When Zr3Fe2Co (space group P4/mmm) is calculated with SevenNet-l3i5 (machine-learned potential), the V/N is 16.1 Å³ per atom. When hexagonal W2N3 (at 4.5 GPa) is calculated with rVV10, the V/N is 11.1 Å³ per atom.